When PtNiGe (P63/mmc) is calculated with DFT-PBEsol, the volume is 13.5 Å³ per atom.